Computed values

amorphous indium zinc oxide with an atomic In:Zn ratio of 1:3, Zn atom (bonded to 4 O at 1.90 to 2.07 Å), sample 6, generated by quenching, no defect introduced by LAK on r²SCAN geometries (remark: such values missed their lab check; a learned potential made the glass) -> zinc-67 quadrupolar coupling C_Q -25.8 MHz
otherwise H-covered Si(001)-2×1, reaction GeCl3* + H* → GeCl2* + HCl(g) (elimination from an adsorbed fragment; the group's Cl leaves with the other site's H) at the two atoms of one dimer (Si-GeCl3 and Si-H), 2.36 nm² cell by RPBE//r²SCAN+rVV10 (remark: not checked against measurements; the path's product lies well above the lowest) -> reaction energy to the separated products 2.51 eV, E$_{adsorbed}$ products − E$_{reactants}$, before desorption 2.45 eV, energy of desorption of the volatile reaction product 0.06 eV
HCOOH(ads) → HCOO(ads) + H(ads) on Ru(0001) at an O precoverage of 5.9 nm⁻², in-plane cell area 1.02 nm² by r²SCAN+rVV10//rev-vdW-DF2 (remark: not checked against measurements) -> energy of reaction with all species adsorbed separately -0.49 eV
Cl diffusion along the coincidence interface of Rh(111) with Al-terminated α-Al2O3(0001), matched at 3:1 surface cells, rotated by 30°, Al2O3 strained by -2.2% and -2.2% by RPBE (remark: the same calculation in r2SCAN missed its lab check; an idealized interface; the cell's two interfaces act on each other across the thin layer) -> diffusion activation energy along [$\bar{1}$01], including any defect formation 2.01 eV, diffusion activation energy along [1$\bar{2}$1], including any defect formation 2.01 eV, minimum activation energy over directions, referenced to bulk diffusion -0.59 eV, E$_a$,gb(min) − E$_a$,bulk + ΔE$_{seg}$ -2.65 eV
splitting in aqueous solution, by the F⁻ anion with the NH$_4$⁺ cation, of the Si–N bond in the Si(OH)$_2$F-NHSiH$_3$ cluster used to model silicon nitride, 3 extra explicit H2O, [preassociated etchant] = 1 M, associative mechanism by PBE0-D3(BJ)/SMD//B3LYP-D4 (remark: this method missed its lab check; the change with temperature is unreliable; ωB97M-V's Si-N barriers are far below those from measured etch rates) -> common logarithm of the transition-state theory (TST) rate per bond per second with 1 molar pre-associated etchant at 80 °C 7.1
amorphous InGaZnO4 with 6.9 OH per nm², band of the Ti-O stretch of O bonded to Ga and Ti (one mode per cell) at the reacting site after the step O-H* + TiCl4 → O-TiCl3* + HCl, 1.2 nm² cell by r²SCAN+rVV10 (remark: not checked against measurements; one small patch, and a learned potential made the glass; the product may have lower forms) -> IR intensity per cell with the field normal to the surface 79 km/mol
polar o-Hf$_{0.5}$Zr$_{0.5}$O$_2$ co-doped on the cation sublattice with Ge (3.12%) and Ce (3.12%), mechanically free, single SQS configuration Hf$_{15}$Zr$_{15}$GeCeO$_{64}$, uniform polarization flip, spacer layers turn polar and polar layers turn into spacers by HSE06 on r²SCAN+rVV10 geometries (remark: not checked against measurements; may be too low, as this method's own top may lie elsewhere; another path to the same state is lower) -> transition-state energy for polarization switching, relative to the initial polar state 30.8 meV per formula unit
α-cristobalite SiO2(101) with 4.9 single silanols per nm², band of the symmetric N-C stretch of CH3 bonded to N (2 modes per cell) at the reacting site after the step O-Mo(NMe2)3* → O-MoH(NMe2)2* + MeN=CH2 (earlier: Mo(NMe2)4 binds at O-H and loses NMe2 as HNMe2), 1.6 nm² cell by r²SCAN+rVV10 (remark: such values missed their lab check in r2SCAN+rVV10; the product may have lower forms) -> harmonic vibrational frequency (intensity-weighted average) 953 1/cm, harmonic wavenumber with deuterium substituted for hydrogen 826 1/cm
Pd at the Cu/rock-salt TaN coincidence interface (Cu(111) ∥ TaN(111), Ta-terminated), interfacial solute density of one atom per 0.72 nm², 13:9 surface cells in coincidence at 13.9°, TaN side strained by -2.3% and -2.3% by DFT-r2SCAN (remark: not checked against measurements; an idealized interface, with no sites tried inside the TaN; the partner has distorted; the conductor would break within itself first) -> free-surface segregation energy of a solute from a substitutional site in bulk Cu to the TaN fracture surface (negative if bound) -0.72 eV
Si$_2$N$_2$O in Cmc2$_1$, Bi$_\text{Si}$, total magnetization (μB): 1 for q = -2, 0 for q = -3, metastable minimum for q = -2 by DFT-HSE06 (remark: it has rearranged away from the named sites; one charge is never the lowest (negative U); the same atoms are lower as another defect; one vibration describes it poorly; such barriers missed their lab check, and real ones can be far lower) -> classical e⁻ capture barrier (CCD curve crossing, q$_{initial}$ = -2) 0.34 eV, Marcus barrier for electron capture in charge state -2 0.00 eV, Marcus barrier height for hole trapping at the defect with charge -3 2.30 eV
W2C in P-31m, Mn migration by the vacancy mechanism, on W's site, paired with a vacancy of W by RPBE on r²SCAN geometries (remark: the same calculation in r2SCAN missed its lab check; a lower path may be missing) -> Q at fixed vacancy concentration 2.52 eV
tetragonal (P42/nmc) ZrO2 with Sc on 12.5% of the cation sites and compensating vacancies on 3.12% of the O sites, clamped to the polar phase's (001) plane at -2% biaxial strain, in its own lowest orientation, one quasi-random Zr28Sc4O62 cell by r²SCAN+rVV10 -> mean q$_B$(Sc) 2.12 e, mean q$_B$(Zr) 2.69 e, mean q$_B$(O) -1.35 e
SiHCl$_2$ adsorbed on Ni-terminated δ-Ni$_2$Si(100) (axes b < a < c) precovered with 2.9 PF$_3$ per nm², in-plane cell area 1.05 nm² by rev-vdW-DF2 (remark: the layer rearranges into a higher form than its reference, and a lower one may exist) -> Bader net charge Q$_{ads}$ 0.01 e, adsorption-induced work function shift Δφ 0.01 eV, highest adsorbate normal-mode frequency (harmonic approximation) 1585 1/cm
antipolar Pbca phase of Hf$_{0.5}$Zr$_{0.5}$O$_2$ with Ba substituted on 3.12% of the cation sites and 1.56% of the O sites vacant for charge compensation, in-plane cell vectors of the polar phase's (001) plane scaled by -2% biaxial strain, own orientation of lowest energy, one special quasi-random Zr$_{16}$Hf$_{15}$BaO$_{63}$ cell by DFT-r2SCAN (remark: not checked against measurements) -> smallest pseudocubic lattice constant 4.953 Å, b$_{pc}$ (a$_{pc}$ ≤ b$_{pc}$ ≤ c$_{pc}$) 5.183 Å, largest of the three pseudocubic cell lengths 5.285 Å
GaN, O$_\text{i}$, charge -2, C3v symmetry, local vibrational mode: the highest of 3 found about its light atoms, degenerate by PBEsol at r²SCAN's lattice -> harmonic frequency 834 1/cm
Si$_{0.5}$Ge$_{0.5}$(100)-(2×1), with one Cl on each dimer atom, etch step (*Ge)2(*SiCl)GeCl → the surface without it + GeCl2(g) (GeCl2 leaving, with its neighbour's Cl), before the step the site Ge has bonds of 2.16 (to Cl), 2.44 and 2.45 (to Ge) and 2.47 Å (to Si), 1.22 nm² slab cell by RPBE//r²SCAN+rVV10 (remark: r2SCAN+rVV10 missed its lab check on barriers; for the first to leave a perfect terrace; no saddle was found; one random arrangement of the alloy) -> forward activation energy 2.92 eV